Calculated properties

DFT-r2SCAN run on amorphous In-Ga mixed oxide with a molar In-to-Ga ratio of 1:5, O atom (bonded to 3 Ga; 3.09 Å from the defect) at an O vacancy holding one H (charge -1; as H on metal; the missing O was bonded to 4 Ga; nearest metals Ga at 1.4 Å, Ga at 1.8 Å, Ga at 2.3 Å, Ga at 2.5 Å and Ga at 3.3 Å) (remark: such values missed their lab check; a learned potential made the glass; it may ionize in a larger cell; metals trap two of the electrons, and in HSE06 such forms are almost never as stable as charge +1) finished: ¹⁷O NMR quadrupolar coupling parameter C_Q = 4.49 MHz, EFG asymmetry parameter η = 0.30
r²SCAN with semicore states run on amorphous indium gallium zinc oxide with an atomic ratio of In:Ga:Zn = 1:4:1, O atom (bonded to 1 In and 2 Ga at 1.85 to 2.27 Å), no defects, quench #3 (remark: such values missed their lab check; a learned potential made the glass; the sign means little, as η is near 1) finished: ¹⁷O NMR quadrupolar coupling parameter C_Q = -6.22 MHz
LAK on r²SCAN geometries run on amorphous Ga-Zn mixed oxide with a molar Ga-to-Zn ratio of 1:5, O atom (bonded to 4 Zn; 2.94 Å from the defect) at an O vacancy holding one H (charge -1; as H on metal; the missing O was bonded to 4 Zn; nearest metals Zn at 1.6 Å, Zn at 1.8 Å, Zn at 2.1 Å, Zn at 2.3 Å and Zn at 3.1 Å) (remark: such values missed their lab check; a learned potential made the glass; it may ionize in a larger cell; metals trap two of the electrons, and in HSE06 such forms are almost never as stable as charge +1) finished: ¹⁷O NMR quadrupolar coupling parameter C_Q = 2.56 MHz
r²SCAN with semicore states run on amorphous In-Zn oxide (In:Zn = 2:1), O atom (bonded to 3 In at 2.09 to 2.17 Å), defect-free, quenched sample 3 (remark: such values missed their lab check; a learned potential made the glass) finished: ¹⁷O NMR quadrupolar coupling parameter C_Q = -4.41 MHz
LAK on r²SCAN geometries run on amorphous In-Ga-Zn oxide (In:Ga:Zn = 2:3:1), O atom (bonded to 1 In and 2 Ga at 1.81 to 2.16 Å), defect-free, quenched sample 4 (remark: such values missed their lab check; a learned potential made the glass) finished: ¹⁷O NMR quadrupolar coupling parameter C_Q = 3.90 MHz
HSE06 on r²SCAN geometries run on amorphous Ga-Zn mixed oxide with a molar Ga-to-Zn ratio of 1:1, O atom (bonded to 2 Ga and 1 Zn; 2.69 Å from the defect) at an O vacancy (charge +2; the missing O was bonded to 2 Ga and 1 Zn; nearest metals Ga at 1.9 Å, Zn at 2.0 Å, Ga at 2.7 Å, Ga at 3.3 Å and Zn at 3.4 Å) (remark: such values missed their lab check; a learned potential made the glass) finished: ¹⁷O NMR quadrupolar coupling parameter C_Q = -5.52 MHz
DFT-r2SCAN run on amorphous In-Ga-Zn oxide (In:Ga:Zn = 1:2:1), O atom (bonded to 1 In and 2 Ga; 3.83 Å from the defect) at an O vacancy (charge +2; the missing O was bonded to 2 Ga and 1 Zn; nearest metals Ga at 1.9 Å, Zn at 2.3 Å, Ga at 2.6 Å, Zn at 3.2 Å and Zn at 3.2 Å) (remark: such values missed their lab check; a learned potential made the glass) finished: ¹⁷O NMR quadrupolar coupling parameter C_Q = 5.00 MHz, EFG asymmetry parameter η = 0.54
HSE06 on r²SCAN geometries run on amorphous indium gallium zinc oxide with an atomic ratio of In:Ga:Zn = 3:2:1, O atom (bonded to 3 In and 1 Zn; 3.57 Å from the defect) at an O vacancy with one H 2.9 Å away (charge -1; as H on metal; the missing O was bonded to 1 In, 1 Ga and 2 Zn; the metals nearest to the vacant site are Ga at 1.7 Å, In at 1.9 Å, Zn at 2.2 Å, Zn at 2.3 Å and In at 3.6 Å) (remark: such values missed their lab check; a learned potential made the glass; it may ionize in a larger cell; metals trap two of the electrons, and in HSE06 such forms are almost never as stable as charge +1) finished: ¹⁷O NMR quadrupolar coupling parameter C_Q = 2.35 MHz
LAK on r²SCAN geometries run on amorphous In-Zn oxide (In:Zn = 5:1), O atom (bonded to 4 In; 3.70 Å from the defect) at an O vacancy holding two H (charge 0; as two H on metals; the missing O was bonded to 3 In; nearest metals In at 2.0 Å, In at 2.1 Å, In at 2.2 Å, In at 3.3 Å and Zn at 3.3 Å) (remark: such values missed their lab check; a learned potential made the glass) finished: ¹⁷O NMR quadrupolar coupling parameter C_Q = 2.00 MHz
DFT-r2SCAN run on amorphous indium gallium zinc oxide with an atomic ratio of In:Ga:Zn = 1:3:6, O atom (bonded to 1 Ga and 3 Zn; 3.10 Å from the defect) at an O vacancy (charge +2; the missing O was bonded to 1 Ga and 2 Zn; nearest metals Zn at 2.3 Å, Zn at 2.4 Å, Ga at 2.5 Å, Zn at 2.9 Å and Ga at 3.0 Å) (remark: such values missed their lab check; a learned potential made the glass) finished: ¹⁷O NMR quadrupolar coupling parameter C_Q = -2.35 MHz, EFG asymmetry parameter η = 0.37
HSE06 on r²SCAN geometries run on amorphous indium gallium zinc oxide with an atomic ratio of In:Ga:Zn = 2:1:3, O atom (bonded to 3 Zn; to 4 Zn without the defect; 1.66 Å from the defect) at interstitial H (charge -1; as a hydroxyl; nearest metals Zn at 2.3 Å, Zn at 2.3 Å, Zn at 2.5 Å, Zn at 2.6 Å and Zn at 2.8 Å) (remark: such values missed their lab check; a learned potential made the glass; metals trap two of the electrons, and in HSE06 such forms are almost never as stable as charge +1; includes a lasting rearrangement of the glass) finished: ¹⁷O NMR quadrupolar coupling parameter C_Q = 3.81 MHz
LAK on r²SCAN geometries run on amorphous In-Zn mixed oxide with a molar In-to-Zn ratio of 1:5, O atom (bonded to 2 In and 2 Zn at 1.97 to 2.25 Å), no defects, quench #5 (remark: such values missed their lab check; a learned potential made the glass) finished: ¹⁷O NMR quadrupolar coupling parameter C_Q = 0.93 MHz